Calculated properties

TM predicts that a neutral Pt vacancy (site 3 of 4) in YSc2Pt9 in P4/mmm (24-atom cell, from the pure elements) (remark: doubtful: it includes the strain energy of another functional's geometry) has an energy of formation of 2.68 eV. vdW-DF3-opt1 gives the (11-20) surface of MgB in R-3m (7.8 Å film) (remark: doubtful: it includes the strain energy of another functional's geometry) a surface energy σ of 1.68 J m-2. PBEsol gives Cu_Hg in CsHgLiSe₂ in #67 (1/6 substitution) a total magnetic moment per cell of 0.999 μB and a max. atomic spin moment ms of 0.154 μB. HSE06 gives MgPtRhSc(110) in #216 (d_slab = 6.7 Å) a density of states within about 0.2 eV of the Fermi energy of 0.355 states/eV per atom. OFR2 gives Zr_Sc (8-fold site) in GaSc₃Zn₂ in #164 (1/18 substitution) (remark: doubtful: it includes the strain energy of another functional's geometry) a ΔE_sub of 0.25 eV. MACE-MPA-0 (machine-learned potential) predicts that AsHf₂NiP(10-10) in #194 (d_slab = 6.5 Å) has a surface energy σ of 1.78 J m-2. HSE06 gives neutral Co_Rh (next to 6 La and 1 Pt) in CoLa₆PtRh₂ in #146 (30-atom simulation cell) a density of states within about 0.4 eV of the Fermi energy of 0.586 states/eV per atom. r2SCAN-L predicts that S_Te (site 2 of 2) in Pt₃Se₄Te₂ in #146 (1/8 substitution) has a density of states within about 0.4 eV of the Fermi energy of 0.293 states/eV per atom.